DFT results

Task: estimate the PBEsol ΔSCF on r²SCAN+rVV10 geometries result for a surface As atom (bonded to 2 Ga and In, and to O of the adsorbate; 0.5 Å below the adsorbate-free surface's top heavy atom) beside reacted H2O2 (split into OH (on As) and OH (on Ga)) on bare In0.5Ga0.5As(110) (coverage 0.69 per nm²) (remark: its lab check passed, but had no case like this; the alloy is an ordered stand-in; other products may be lower).
Answer: As 3d5/2 BE shift from the substrate signal 1.09 eV